Simulation summary

When GaIr2Ti [I4/mmm] (-3% uniaxial strain along [001]) is calculated with r2SCAN, the strain averaged over the two transverse directions is 1.017 %.